compound  space group  case  method  remark  result  experiment
tetragonal MgInBr2Cl  P4/mmm  +3% axial strain in the [110] direction  DFT (PBEsol)  -  lowest optical phonon at the zone centre (negative if imaginary) -32.98 cm⁻¹  -
Co2GaAl  P4/mmm  -  optB88-vdW  -  theoretical band gap 0.00 eV  -
monoclinic ordered In0.5Ga0.5P0.5Sb0.5  P21/m  constrained to the InAlPSb lattice  DFT (r2SCAN)  without LO-TO splitting  highest zone-center phonon 320 cm-1  -
Ge4I3Br5  Cm  -  r²SCAN+rVV10  -  electron effective mass 0.36 m_e  -
orthorhombic HfGeO4  Pmmm  -  DFT (r2SCAN)  -  density 7.914 g/cm³; mean distance to the nearest neighbour 1.958 Å; lattice constant a 3.053 Å; lattice constant b 6.553 Å; lattice constant c 6.609 Å; mean distance from the Ge site to its 6 nearest neighbours 1.963 Å  -
tetragonal AgCuGa2Se4  I-42m  -  PET-OMAD-S (machine-learned potential)  -  lowest optical phonon at the zone centre (negative if imaginary) 48.32 cm⁻¹; mean lattice thermal conductivity at 300 K 1.940 W/(m K); lattice thermal conductivity across the c axis at 300 K 2.051 W/(m K); lattice thermal conductivity along the c axis at 300 K 1.716 W/(m K); mean lattice thermal conductivity at 300 K with a single isotope of each element 1.951 W/(m K)  -
orthorhombic Ta2O5  Pmmn  (001) plane strained biaxially by +1.5%  DFT (r2SCAN)  -  mean electronic relative permittivity 4.903; long-wavelength refractive index (mean over directions) 2.214  unstrained Ta2O5 (phase not stated): electronic permittivity = 4.84 (refractive index squared), refractive index = 2.24 (single crystal, at 514.5 nm)
rhombohedral Zr3TaC2N2  R-3m  -  r²SCAN+D3(BJ)-ATM  -  formation energy -1.50 eV/atom  -
orthorhombic HfZr2Nb6Mo3  Cmmm  -  DFT (r2SCAN)  -  volume 18.5 Å³/atom  -
cubic SrCaPtZn  F-43m  -  hybrid DFT (HSE06)  -  lowest optical phonon at the zone centre (negative if imaginary) 52.23 cm⁻¹  -
trigonal PbCdSnS3  P3m1  (0001) plane strained biaxially by +0.75%  MS2  -  energy relative to the unstrained cell 0.670 meV/atom; mean in-plane stress, positive in tension 0.697 GPa  -
tetragonal BeZnSnSiP4  I-4  -  HISS  -  theoretical band gap 1.88 eV  -